Al11O15N in P1, No. 1 was studied in r²SCAN, where its lattice thermal conductivity along the most conductive direction at 300 K (BTE, r2SCAN) equals 30.18 W m⁻¹ K⁻¹.
Within r²SCAN+rVV10, MgCdGe2P4 in I-4 is found to have a lattice thermal conductivity along the most conductive direction at 300 K (BTE, r2SCAN) of 13.90 W m⁻¹ K⁻¹.
Within r²SCAN+rVV10, CuInTe2 (copper indium telluride) in I-42d, No. 122 (temperature: 300) is found to have a lattice thermal conductivity along the most conductive direction at 300 K (BTE, r2SCAN) of 8.21 W m⁻¹ K⁻¹, a directionally averaged lattice thermal conductivity κl at 300 K for a monoisotopic composition (Peierls–Boltzmann equation, r2SCAN) of 8.27 W m⁻¹ K⁻¹, a fractional four-phonon contribution to the inverse lifetime of heat-carrying phonons at 300 K from Boltzmann transport theory at the r2SCAN level of 19.0 %, a phonon mean free path at which the normalized cumulative κL reaches 0.5 (BTE with r2SCAN, T = 300 K) of 137.4 nm, a r2SCAN phonon thermal conductivity in the a direction at 300 K from Boltzmann transport theory of 8.21 W m⁻¹ K⁻¹ and a phonon thermal conductivity along b at 300 K from r²SCAN Boltzmann transport calculations of 8.21 W m⁻¹ K⁻¹. As measured, it has a thermal conductivity of 4.9 W/(m K) (chalcopyrite, 300 K).
Within r²SCAN, Al5As3S3 in Cm, No. 8 (temperature: 300, grain: 20) is found to have a lattice thermal conductivity along the most conductive direction at 300 K (BTE, r2SCAN) of 22.60 W m⁻¹ K⁻¹, a directionally averaged lattice thermal conductivity κl at 300 K for a monoisotopic composition (Peierls–Boltzmann equation, r2SCAN) of 20.69 W m⁻¹ K⁻¹, a fractional four-phonon contribution to the inverse lifetime of heat-carrying phonons at 300 K from Boltzmann transport theory at the r2SCAN level of 6.4 %, a phonon mean free path at which the normalized cumulative κL reaches 0.5 (BTE with r2SCAN, T = 300 K) of 221.4 nm, a r2SCAN phonon thermal conductivity in the a direction at 300 K from Boltzmann transport theory of 21.90 W m⁻¹ K⁻¹ and a phonon thermal conductivity along b at 300 K from r²SCAN Boltzmann transport calculations of 18.19 W m⁻¹ K⁻¹.
InZn2NaTe4 in I-4, No. 82 (temperature: 300) was studied in r²SCAN, where its lattice thermal conductivity along the most conductive direction at 300 K (BTE, r2SCAN) equals 2.50 W m⁻¹ K⁻¹, its directionally averaged lattice thermal conductivity κl at 300 K for a monoisotopic composition (Peierls–Boltzmann equation, r2SCAN) equals 2.38 W m⁻¹ K⁻¹, its fractional four-phonon contribution to the inverse lifetime of heat-carrying phonons at 300 K from Boltzmann transport theory at the r2SCAN level equals 19.1 %, its phonon mean free path at which the normalized cumulative κL reaches 0.5 (BTE with r2SCAN, T = 300 K) equals 53.7 nm, its r2SCAN phonon thermal conductivity in the a direction at 300 K from Boltzmann transport theory equals 2.50 W m⁻¹ K⁻¹ and its phonon thermal conductivity along b at 300 K from r²SCAN Boltzmann transport calculations equals 2.50 W m⁻¹ K⁻¹.
GaK3Te3 in P21/c, No. 14 was studied in r²SCAN, where its lattice thermal conductivity along the most conductive direction at 300 K (BTE, r2SCAN) equals 0.48 W m⁻¹ K⁻¹.
Within r²SCAN, URh2O6 in P42/mnm, No. 136 is found to have a lattice thermal conductivity along the most conductive direction at 300 K (BTE, r2SCAN) of 23.45 W m⁻¹ K⁻¹ and a κL/κL,bulk for a grain size of 50 nm (r2SCAN, 300 K) of 42.2 %.
Within r²SCAN, In2Se2S in P61 (temperature: 300) is found to have a lattice thermal conductivity along the most conductive direction at 300 K (BTE, r2SCAN) of 1.39 W m⁻¹ K⁻¹, a directionally averaged lattice thermal conductivity κl at 300 K for a monoisotopic composition (Peierls–Boltzmann equation, r2SCAN) of 1.32 W m⁻¹ K⁻¹, a fractional four-phonon contribution to the inverse lifetime of heat-carrying phonons at 300 K from Boltzmann transport theory at the r2SCAN level of 10.2 %, a phonon mean free path at which the normalized cumulative κL reaches 0.5 (BTE with r2SCAN, T = 300 K) of 67.4 nm, a r2SCAN phonon thermal conductivity in the a direction at 300 K from Boltzmann transport theory of 1.27 W m⁻¹ K⁻¹ and a phonon thermal conductivity along b at 300 K from r²SCAN Boltzmann transport calculations of 1.27 W m⁻¹ K⁻¹.
Within r²SCAN+rVV10, zinc blende ZnPo is found to have a lattice thermal conductivity along the most conductive direction at 300 K (BTE, r2SCAN) of 10.98 W m⁻¹ K⁻¹.
Within r²SCAN, Pb3GeO5 in P21, No. 4 is found to have a lattice thermal conductivity along the most conductive direction at 300 K (BTE, r2SCAN) of 1.00 W m⁻¹ K⁻¹.
Gd5Te7 in P-1, No. 2 (temperature: 300) was studied in r²SCAN (remark: without scattering by electrons or spins; metallic, and in good metals electrons carry most of the heat; the lattice part leaves out scattering by electrons, so may be too high), where its lattice thermal conductivity along the most conductive direction at 300 K (BTE, r2SCAN) equals 2.91 W m⁻¹ K⁻¹, its directionally averaged lattice thermal conductivity κl at 300 K for a monoisotopic composition (Peierls–Boltzmann equation, r2SCAN) equals 2.47 W m⁻¹ K⁻¹, its r2SCAN phonon thermal conductivity in the a direction at 300 K from Boltzmann transport theory equals 2.49 W m⁻¹ K⁻¹, its phonon thermal conductivity along b at 300 K from r²SCAN Boltzmann transport calculations equals 2.03 W m⁻¹ K⁻¹ and its c-axis κ_lat at 300 K from first-principles Boltzmann transport (r²SCAN) equals 2.85 W m⁻¹ K⁻¹.
Within r²SCAN, AlSiO3 in P-31m, No. 162 is found to have a lattice thermal conductivity along the most conductive direction at 300 K (BTE, r2SCAN) of 68.68 W m⁻¹ K⁻¹.
Within r²SCAN, KAs in P212121 is found to have a lattice thermal conductivity along the most conductive direction at 300 K (BTE, r2SCAN) of 1.01 W m⁻¹ K⁻¹.
CuGa3As2Te2 in P-4m2 was studied in r²SCAN+rVV10, where its lattice thermal conductivity along the most conductive direction at 300 K (BTE, r2SCAN) equals 15.68 W m⁻¹ K⁻¹.
ordered MgTe0.75S0.25 in P-43m, No. 215 was studied in r²SCAN+rVV10, where its lattice thermal conductivity along the most conductive direction at 300 K (BTE, r2SCAN) equals 9.62 W m⁻¹ K⁻¹.
Within r²SCAN, spinel ZnGa2O4 in Fd-3m is found to have a lattice thermal conductivity along the most conductive direction at 300 K (BTE, r2SCAN) of 23.80 W m⁻¹ K⁻¹.